DFT results

Si, Fe interstitial defect (Fe_i), charge 0, spin 1, about Td symmetry, nucleus: Si with 4 Si at 2.35 to 2.36 Å, 4.72 Å from the atom with the most spin, mean of 4 alike by DFT-HSE06 -> Voronoi spin population of the atom -0.005 electrons, l = 1 component of the spin population in the atom's PAW sphere -0.001 electrons